* NaIn2TiI6 (space group No. 1): r2SCAN+U+rVV10 size of the spin moment per titanium atom with spin-orbit interaction included 0.97 μ_B, net μ_spin (SOC) 1.01 μB per formula unit
* VNi4Ir (space group No. 63): r²SCAN size of the spin moment per vanadium atom with spin-orbit interaction included 0.41 μ_B, size of the spin moment per nickel atom with spin-orbit interaction included 0.29 μ_B, size of the spin moment per iridium atom with spin-orbit interaction included 0.21 μ_B, net μ_spin (SOC) 0.78 μB per formula unit
* BiPdF6 (space group No. 225): r²SCAN size of the spin moment per palladium atom with spin-orbit interaction included 0.76 μ_B, net μ_spin (SOC) 0.99 μB per formula unit
* MnSAt (space group No. 59): r2SCAN+rVV10 size of the spin moment per manganese atom with spin-orbit interaction included 3.83 μ_B
* Rb2CuHgCl6 (space group No. 139): r2SCAN+U+rVV10 size of the spin moment per copper atom with spin-orbit interaction included 0.53 μ_B
* MnNiRhSn (space group No. 119): r²SCAN size of the spin moment per manganese atom with spin-orbit interaction included 3.91 μ_B, size of the spin moment per nickel atom with spin-orbit interaction included 0.55 μ_B, size of the spin moment per rhodium atom with spin-orbit interaction included 0.36 μ_B, net μ_spin (SOC) 4.78 μB per formula unit
* MnScInTe3 (space group Cmcm): r2SCAN+rVV10 size of the spin moment per manganese atom with spin-orbit interaction included 4.14 μ_B
* TlFeMo2O8 (space group No. 164): r2SCAN+U size of the spin moment per iron atom with spin-orbit interaction included 4.05 μ_B
* KUPuBr6 (space group No. 163): r2SCAN+U size of the spin moment per uranium atom with spin-orbit interaction included 2.72 μ_B, size of the spin moment per plutonium atom with spin-orbit interaction included 5.36 μ_B, net μ_spin (SOC) 8.76 μB per formula unit
* Cs2PuI5Cl (space group No. 8): r2SCAN+U size of the spin moment per plutonium atom with spin-orbit interaction included 3.89 μ_B
* MnIr4Al3 (space group I4/mmm): r²SCAN size of the spin moment per manganese atom with spin-orbit interaction included 3.83 μ_B
* HfCo3Ga2 (space group No. 65): r²SCAN size of the spin moment per cobalt atom with spin-orbit interaction included 1.06 μ_B
* CoAuSn2 (space group No. 164): r²SCAN size of the spin moment per cobalt atom with spin-orbit interaction included 0.66 μ_B
* Na2Cd2OsO6 (space group C2/m): r²SCAN size of the spin moment per osmium atom with spin-orbit interaction included 0.79 μ_B
* V6PtGa5 (space group Immm): r²SCAN size of the spin moment per vanadium atom with spin-orbit interaction included 1.61 μ_B
* CaEuPb2 (space group No. 123): r²SCAN size of the spin moment per europium atom with spin-orbit interaction included 6.90 μ_B
* AgCoIrO6 (space group No. 163): r2SCAN+U size of the spin moment per iridium atom with spin-orbit interaction included 0.38 μ_B
* GdCoSnH2 (space group No. 194): r²SCAN size of the spin moment per gadolinium atom with spin-orbit interaction included 6.95 μ_B, size of the spin moment per cobalt atom with spin-orbit interaction included 0.41 μ_B, net μ_spin (SOC) 7.69 μB per formula unit
* BiCuF6 (space group No. 12): r2SCAN+U+rVV10 size of the spin moment per copper atom with spin-orbit interaction included 1.20 μ_B
* beta-ReCl4: r2SCAN+rVV10 size of the spin moment per rhenium atom with spin-orbit interaction included 1.22 μ_B
* FeAlW2O8 (space group No. 2): r2SCAN+U size of the spin moment per iron atom with spin-orbit interaction included 3.87 μ_B, size of the spin moment per tungsten atom with spin-orbit interaction included 0.37 μ_B
* Cu2PuBr6 (space group P21/c): r2SCAN+rVV10 size of the spin moment per plutonium atom with spin-orbit interaction included 4.03 μ_B, net μ_spin (SOC) 3.87 μB per formula unit
* MnPdAu (space group No. 8): r²SCAN size of the spin moment per manganese atom with spin-orbit interaction included 4.15 μ_B
* CsRb2WCl8 (space group No. 2): r2SCAN+U+rVV10 size of the spin moment per tungsten atom with spin-orbit interaction included 0.62 μ_B
* YBi2PuO8 (space group No. 12): r²SCAN size of the spin moment per plutonium atom with spin-orbit interaction included 0.95 μ_B
* NpO2(CO3) (space group No. 44): r2SCAN+rVV10 size of the spin moment per neptunium atom with spin-orbit interaction included 0.70 μ_B
* GaMo4Te4Se4 (space group No. 216): r²SCAN size of the spin moment per molybdenum atom with spin-orbit interaction included 0.19 μ_B, net μ_spin (SOC) 0.99 μB per formula unit
* Gd2TeI2 (space group R-3m): r2SCAN+rVV10 size of the spin moment per gadolinium atom with spin-orbit interaction included 7.12 μ_B
* K4ThPu3S8 (space group No. 166): r2SCAN+rVV10 size of the spin moment per plutonium atom with spin-orbit interaction included 4.74 μ_B, net μ_spin (SOC) 15.54 μB per formula unit
* Li3AgPu2S6 (space group No. 12): r²SCAN size of the spin moment per plutonium atom with spin-orbit interaction included 3.84 μ_B, net μ_spin (SOC) 7.72 μB per formula unit
* PbCu3TeO7 (space group No. 62): r²SCAN size of the spin moment per copper atom with spin-orbit interaction included 0.63 μ_B
* Rb2Ca2NpO6 (space group No. 12): r²SCAN size of the spin moment per neptunium atom with spin-orbit interaction included 0.95 μ_B, net μ_spin (SOC) 0.95 μB per formula unit